formula  symmetry  method  result  experiment
NbRhCoGa  I-4m2  PBEsol  single-crystal elastic constant C33 335.4 GPa; single-crystal elastic constant C44 79.42 GPa; isotropic Poisson ratio (VRH) 0.361  -
ZrTiO  P3m1, trigonal  PBEsol  single-crystal elastic constant C33 318.8 GPa; single-crystal elastic constant C44 88.11 GPa; isotropic Poisson ratio (VRH) 0.285; vL (polycrystal) 6.956 km/s; transverse wave speed cT in a polycrystalline solid 3.814 km/s; Debye characteristic temperature from elastic data 527.2 K  -
RbHI2  I4/mcm  r2SCAN  single-crystal elastic constant C33 11.69 GPa; single-crystal elastic constant C44 4.20 GPa; isotropic Poisson ratio (VRH) 0.272; vL (polycrystal) 2.147 km/s; transverse wave speed cT in a polycrystalline solid 1.201 km/s; Debye characteristic temperature from elastic data 118.2 K  -
ScAgGa  P-6m2  HSE06  single-crystal elastic constant C33 124.5 GPa; single-crystal elastic constant C44 45.75 GPa; isotropic Poisson ratio (VRH) 0.255  -
W3Ta2  P4/mmm, tetragonal  PBEsol  single-crystal elastic constant C33 450.0 GPa; single-crystal elastic constant C44 101.3 GPa; isotropic Poisson ratio (VRH) 0.328; vL (polycrystal) 4.751 km/s; transverse wave speed cT in a polycrystalline solid 2.402 km/s; Debye characteristic temperature from elastic data 315.9 K  Ta0.40W0.60 (alloy, A2 (bcc), Im-3m): Debye temperature = 317 K (calorimetric, low-temperature limit)
MoW9Ta2  P-3m1, trigonal  PBEsol  single-crystal elastic constant C33 475.0 GPa; single-crystal elastic constant C44 150.9 GPa; isotropic Poisson ratio (VRH) 0.297; vL (polycrystal) 5.178 km/s; transverse wave speed cT in a polycrystalline solid 2.784 km/s; Debye characteristic temperature from elastic data 368.0 K  -
Al7Pd2Y3  R-3m, rhombohedral  PBEsol  single-crystal elastic constant C33 198.8 GPa; single-crystal elastic constant C44 64.96 GPa; isotropic Poisson ratio (VRH) 0.234  -
Nb3Ti4  I4/mmm, tetragonal  PBEsol  single-crystal elastic constant C33 168.8 GPa; single-crystal elastic constant C44 14.48 GPa; isotropic Poisson ratio (VRH) 0.407; vL (polycrystal) 5.096 km/s; transverse wave speed cT in a polycrystalline solid 2.013 km/s; Debye characteristic temperature from elastic data 264.5 K  -